| compound | symmetry | functional | shear modulus (Hill average) [GPa] | Young's modulus (Hill average) [GPa] | elastic constant C11 [GPa] | elastic constant C12 [GPa] | elastic constant C44 [GPa] | largest spin moment on one atom [μB] |
|---|---|---|---|---|---|---|---|---|
| AlRuCrHf | #216 | DFT-r2SCAN | 106.2 | 263.4 | 283.9 | 111.2 | 122.0 | 3.204 |